Simulation summary

| formula | symmetry | case | functional | computed minimum direct band gap [eV] |
|---|---|---|---|---|
| CsLuO2 | P63/mmc | - | DFT (LDA) | 2.756 |
| LiTi$_{2}$IO$_{6}$ | No. 146 | - | DFT-HSE06 | 1.475 |
| elemental chlorine (Cl) | No. 14 | under 4.5 GPa | HSE12s | 3.685 |
| BaO$_{4}$Br$_{2}$ | No. 68 | - | DD-RSH-CAM | 5.705 |